Calculations on SrRhNiGa2 (I-4m2) with rSCAN yield an E_f of -0.58 eV per atom.